First-principles data

* NpMn2Si2 (neptunium manganese silicide) (space group I4/mmm, #139): MVS (remark: doubtful) magnetization M 0.30 μB per atom
* NpCuSbO (space group P4/nmm, #129): DFT (LDA) magnetization M 0.81 μB per atom
* K-Ni-In compound KNiIn4 (space group Pmma, #51): DFT-PBE magnetization M 0.00 μB per atom
* Na3CrO4 (sodium chromium oxide) (space group I-42m, #121): TM magnetization M 0.12 μB per atom